- subsurface interstitial H under the Mo(110) surface, 1.8 H atoms/nm², most stable site up to 2.15 Å deep: rev-vdW-DF2 H z-coordinate relative to the top atoms of the clean slab (positive towards vacuum) -0.91 Å, d_min(H–Mo) 1.81 Å, QTAIM charge of H -0.44 e